DFT results

Compound; Symmetry; System; Method; Electron effective mass [m_e]
monoclinic Ge₃STe₂; Cm, #8; -; HISS; 0.21
triclinic C₈H₈ClNO₆; P-1, #2; pressurized to 6 GPa; LDA; 2.04
cubic Cd₃ZnSe₄; P-43m, #215; at the lattice parameters of Cd₃ZnS₄; PBEsol; 0.08
tetragonal Cd₅OS₄; I-4m2, #119; -; LDA; 0.09